DFT results

compound & system & method & remark & result \\
\hline
methylated amorphous SiO$_2$ with 2.8 × 10¹⁴ Si-CH$_3$/cm² and 1.4 × 10¹⁴ OH/cm² (SiOCH model) & reaction O-H* + MoO2Cl2 → O-MoO2Cl* + HCl at a full inhibitor layer of (dimethylamino)trimethylsilane (bound by SiMe3(NMe2) + H* → SiC3H9* + C2H7N; 0.7 per nm²), 1.45 nm² cell, gas at 10 Pa & transition-state theory on HSE06-D3(BJ)//r2SCAN+rVV10 & not checked against measurements; one patch of a glass that a learned potential made; the slab may have a lower form; with estimated vibrations & log10 of the net rate per site in s⁻¹, ignoring competing reactions (250 °C) -4.9; log10 of the net rate per site in s⁻¹, ignoring competing reactions (400 °C) -3.9; log10 of the net rate per site in s⁻¹, ignoring competing reactions (550 °C) -3.1 \\
a-Al$_2$O$_3$ with a surface OH coverage of 7.2 per nm² & reaction O-[C4H12NSi]* + AlMe2(OiPr) → O-AlMe(OiPr)* + [C4H12NSi]Me (AlMe2(OiPr) = isopropoxodimethylaluminium) at a full inhibitor layer of bis(dimethylamino)dimethylsilane (bound by SiMe2(NMe2)2 + H* → SiC4H12N* + C2H7N; 1.8 per nm²), 1.11 nm² cell, gas at 10 Pa & transition-state theory on ωB97M-V//r2SCAN+rVV10 & not checked against measurements; one patch of a glass that a learned potential made; the slab has a lower form; with estimated vibrations & log10 of the net rate per site in s⁻¹, ignoring competing reactions (150 °C) -18.4; log10 of the net rate per site in s⁻¹, ignoring competing reactions (250 °C) -12.4; log10 of the net rate per site in s⁻¹, ignoring competing reactions (350 °C) -9.7 \\
hydroxylated monoclinic ZrO2(-111), with 4.5 bridging OH per nm² & reaction HfI4 → HfI3* + I*, 1.33 nm² cell, gas at 10 Pa & transition-state theory on optB88-vdW//r2SCAN+rVV10 & r2SCAN+rVV10 missed its lab check on sticking probabilities; includes a rearrangement of the surface; the product can fall back, so it assumes a further step that takes 1 s & log10 of the net rate per site in s⁻¹, ignoring competing reactions (150 °C) -0.2; log10 of the net rate per site in s⁻¹, ignoring competing reactions (250 °C) -0.1; log10 of the net rate per site in s⁻¹, ignoring competing reactions (350 °C) -0.1; log10 of the net rate per site in s⁻¹, ignoring competing reactions (450 °C) 0.0 \\
amorphous MoO3 with 4.1 OH per nm² (a model of molybdenum's native oxide) & reaction [C2H5O]* + Hf(NMe2)4 → NMe2* + [C2H5O]Hf(NMe2)3 (Hf(NMe2)4 = tetrakis(dimethylamido)hafnium) at a full inhibitor layer of ethanol (bound by EtOH + OH* → C2H5O* + H2O; 3.4 per nm²), less one molecule per cell,, 1.46 nm² cell, gas at 10 Pa & transition-state theory on r2SCAN+rVV10 & not checked against measurements; a higher saddle may lie on the way; a structure isn't fully relaxed; from a constrained structure, not a true saddle; one patch of a glass that a learned potential made; with estimated vibrations & log10 of the net rate per site in s⁻¹, ignoring competing reactions (150 °C) 3.4; log10 of the net rate per site in s⁻¹, ignoring competing reactions (250 °C) 4.1; log10 of the net rate per site in s⁻¹, ignoring competing reactions (350 °C) 4.0 \\
clean (111) surface of copper & reaction C4H10N* → C4H9* + HN* at a full inhibitor layer of butylamine (bound by BuNH2 → C4H10N* + ½ H2; 6.1 per nm²), 1.48 nm² cell & transition-state theory on r2SCAN+rVV10 & this method missed its lab check on layers' densities and losses; the product can fall back, so it assumes a further step that takes 1 s; the products may lie far above their lowest places; with estimated vibrations & log10 of the net rate per site in s⁻¹, ignoring competing reactions (150 °C) -16.6; log10 of the net rate per site in s⁻¹, ignoring competing reactions (250 °C) -13.4; log10 of the net rate per site in s⁻¹, ignoring competing reactions (350 °C) -11.3; log10 of the net rate per site in s⁻¹, ignoring competing reactions (450 °C) -9.7 \\
a-TiO$_2$ with a surface OH coverage of 4.1 per nm² & reaction O-H* + MoO2(acac)2 → O-MoO2(acac)* + Hacac (MoO2(acac)2 = bis(acetylacetonato)dioxomolybdenum), 1.46 nm² cell, gas at 10 Pa & transition-state theory on HSE06-D3(BJ)//r2SCAN+rVV10 & r2SCAN+rVV10 missed its lab check on sticking probabilities; a lower path may exist; a lower, reacted state exists; one patch of a glass that a learned potential made; the saddle may be that of another motion; with estimated vibrations & log10 of the net rate per site in s⁻¹, ignoring competing reactions (150 °C) 2.8; log10 of the net rate per site in s⁻¹, ignoring competing reactions (250 °C) 4.0; log10 of the net rate per site in s⁻¹, ignoring competing reactions (350 °C) 3.9; log10 of the net rate per site in s⁻¹, ignoring competing reactions (450 °C) 3.2 \\
clean (110) surface of tungsten & reaction HfCp2Me2 → Hf(C5H5)2Me* + Me* (HfCp2Me2 = bis(cyclopentadienyl)dimethylhafnium) at a full inhibitor layer of acetylacetone (enol) (bound by Hacac → C5H7O2* + ½ H2; 2.7 per nm²), less one molecule per cell,, 1.48 nm² cell, gas at 10 Pa & transition-state theory on optB88-vdW//r2SCAN+rVV10 & not checked against measurements; no saddle was found; the product can fall back, so it assumes a further step that takes 1 s; the products lie above the transition state; with estimated vibrations & log10 of the net rate per site in s⁻¹, ignoring competing reactions (150 °C) -9.8; log10 of the net rate per site in s⁻¹, ignoring competing reactions (250 °C) -8.1; log10 of the net rate per site in s⁻¹, ignoring competing reactions (350 °C) -9.1 \\
TiN(100) (clean surface) & reaction MoOCl4 → MoOCl3* + Cl* at a full inhibitor layer of acetylacetone (enol) (bound by Hacac → C5H7O2* + ½ H2; 3.4 per nm²), less one molecule per cell,, 1.78 nm² cell, gas at 10 Pa & transition-state theory on rev-vdW-DF2//r2SCAN+rVV10 & not checked against measurements; from a constrained structure, not a true saddle; its electronic state is in doubt; the product can fall back, so it assumes a further step that takes 1 s; with estimated vibrations & log10 of the net rate per site in s⁻¹, ignoring competing reactions (250 °C) -1.1; log10 of the net rate per site in s⁻¹, ignoring competing reactions (400 °C) -0.8; log10 of the net rate per site in s⁻¹, ignoring competing reactions (550 °C) -1.0 \\
SiC (4H polytype, (0001) surface, one H bound to each top Si) & reaction Si-H* + RuCp2 → Si-Ru(C5H5)* + CpH (RuCp2 = bis(cyclopentadienyl)ruthenium), 0.98 nm² cell, gas at 10 Pa & transition-state theory on r2SCAN+rVV10 & this method missed its lab check on sticking probabilities; a higher saddle may lie on the way; on the hexagonally stacked one of this polytype's two terraces & log10 of the net rate per site in s⁻¹, ignoring competing reactions (150 °C) -31.8; log10 of the net rate per site in s⁻¹, ignoring competing reactions (250 °C) -25.6; log10 of the net rate per site in s⁻¹, ignoring competing reactions (350 °C) -21.3; log10 of the net rate per site in s⁻¹, ignoring competing reactions (450 °C) -18.2 \\
amorphous Si$_3$N$_4$ with 4.3×10¹⁴ cm⁻² NH$_2$ and 4.3×10¹⁴ cm⁻² NH & reaction N-[C2H6ClSi]* + Hf(NMe2)4 → N-Hf(NMe2)3* + [C2H6ClSi]NMe2 (Hf(NMe2)4 = tetrakis(dimethylamido)hafnium) at a full inhibitor layer of dichlorodimethylsilane (bound by SiMe2Cl2 + H* → SiC2H6Cl* + HCl; 2.6 per nm²), less one molecule per cell,, 1.16 nm² cell, gas at 10 Pa & transition-state theory on rev-vdW-DF2//r2SCAN+rVV10 & not checked against measurements; a higher saddle may lie on the way; an unconfirmed saddle; its edge-sharing tetrahedra may be unusually reactive; one patch of a glass that a learned potential made; the slab has a lower form; with estimated vibrations & log10 of the net rate per site in s⁻¹, ignoring competing reactions (150 °C) -33.7; log10 of the net rate per site in s⁻¹, ignoring competing reactions (250 °C) -28.5; log10 of the net rate per site in s⁻¹, ignoring competing reactions (350 °C) -24.9 \\
2×1-reconstructed Si(100) with both atoms of each dimer terminated by one H apiece & reaction Ru(C6H6)(chd) → RuC12H14(H)* (in which its Ru-C bond parts, with what it took from the surface in brackets; Ru(C6H6)(chd) = (benzene)(1,3-cyclohexadiene)ruthenium), 1.18 nm² cell, gas at 10 Pa & transition-state theory on r2SCAN+rVV10 & this method missed its lab check on sticking probabilities; a lower path may exist; the product can fall back, so it assumes a further step that takes 1 s; with estimated vibrations & log10 of the net rate per site in s⁻¹, ignoring competing reactions (150 °C) -10.8; log10 of the net rate per site in s⁻¹, ignoring competing reactions (250 °C) -11.5; log10 of the net rate per site in s⁻¹, ignoring competing reactions (350 °C) -12.1; log10 of the net rate per site in s⁻¹, ignoring competing reactions (450 °C) -12.5 \\
bare Mo(110) & reaction Ru(tmm)(CO)3 → Ru(tmm)(CO)2* + CO* (Ru(tmm)(CO)3 = tricarbonyl(trimethylenemethane)ruthenium) at a full inhibitor layer of trimethoxy(propyl)silane (bound by Si(nPr)(OMe)3 → SiC5H13O2* + CH2O* + ½ H2; 2.0 per nm²), 1.54 nm² cell, gas at 10 Pa & transition-state theory on optB88-vdW//r2SCAN+rVV10 & not checked against measurements; from a constrained structure, not a true saddle; the inhibitors move aside, over an unknown barrier; the product can fall back, so it assumes a further step that takes 1 s; the top may be a constrained point on the way into the layer; with estimated vibrations & log10 of the net rate per site in s⁻¹, ignoring competing reactions (150 °C) -7.1; log10 of the net rate per site in s⁻¹, ignoring competing reactions (250 °C) -8.7; log10 of the net rate per site in s⁻¹, ignoring competing reactions (350 °C) -9.8 \\
AlN(0001), with NH2 on three in four of the top Al atoms and NH3 on the rest, carrying the product of Ru(tmm)(CO)3 → Ru(tmm)(CO)2* + CO & reaction Ru(tmm)(CO)2* + H2 → Ru(tmm)(CO)2(H2) (which leaves the surface), 1.00 nm² cell, gas at 10 Pa & transition-state theory on HSE06-D3(BJ)//r2SCAN+rVV10 & not checked against measurements; the polar slab has an unscreened field; the precursor's own reaction is doubtful & log10 of the net rate per site in s⁻¹, ignoring competing reactions (150 °C) -4.8; log10 of the net rate per site in s⁻¹, ignoring competing reactions (250 °C) -3.0; log10 of the net rate per site in s⁻¹, ignoring competing reactions (350 °C) -1.7; log10 of the net rate per site in s⁻¹, ignoring competing reactions (450 °C) -0.8 \\
clean (0001) surface of ruthenium & reaction Ru(tmm)(CO)3 → Ru(tmm)(CO)2* + CO* (Ru(tmm)(CO)3 = tricarbonyl(trimethylenemethane)ruthenium) at a full inhibitor layer of acetylacetone (enol) (bound by Hacac → C5H7O2* + ½ H2; 2.5 per nm²), less one molecule per cell,, 1.57 nm² cell, gas at 10 Pa & transition-state theory on rev-vdW-DF2//r2SCAN+rVV10 & not checked against measurements; from a constrained structure, not a true saddle; the top may be a constrained point on the way into the layer; with estimated vibrations & log10 of the net rate per site in s⁻¹, ignoring competing reactions (150 °C) -3.6; log10 of the net rate per site in s⁻¹, ignoring competing reactions (250 °C) -3.1; log10 of the net rate per site in s⁻¹, ignoring competing reactions (350 °C) -2.7 \\
a-HfO$_2$ with a surface OH coverage of 6.7 per nm² & reaction O-H* + HfCp2Me2 → O-Hf(C5H5)2Me* + CH4 (HfCp2Me2 = bis(cyclopentadienyl)dimethylhafnium) at a full inhibitor layer of bis(dimethylamino)dimethylsilane (bound by SiMe2(NMe2)2 + H* → SiC4H12N* + C2H7N; 1.7 per nm²), 1.19 nm² cell, gas at 10 Pa & transition-state theory on HSE06-D3(BJ)//r2SCAN+rVV10 & not checked against measurements; one patch of a glass that a learned potential made; with estimated vibrations & log10 of the net rate per site in s⁻¹, ignoring competing reactions (150 °C) -19.1; log10 of the net rate per site in s⁻¹, ignoring competing reactions (250 °C) -15.9; log10 of the net rate per site in s⁻¹, ignoring competing reactions (350 °C) -13.8 \\
w-CoO(0001) with a bridging OH density of 5.7 × 10¹⁴ cm⁻² (Co native oxide model) & reaction Ru(tmm)(CO)3 → Ru(tmm)(CO)2* + CO (Ru(tmm)(CO)3 = tricarbonyl(trimethylenemethane)ruthenium), 1.40 nm² cell, gas at 10 Pa & transition-state theory on optB88-vdW//r2SCAN+rVV10 & r2SCAN+rVV10 missed its lab check on sticking probabilities; a lower path may exist; this method nearly closes the oxide's gap & log10 of the net rate per site in s⁻¹, ignoring competing reactions (150 °C) -8.7; log10 of the net rate per site in s⁻¹, ignoring competing reactions (250 °C) -7.2; log10 of the net rate per site in s⁻¹, ignoring competing reactions (350 °C) -6.1; log10 of the net rate per site in s⁻¹, ignoring competing reactions (450 °C) -5.3 \\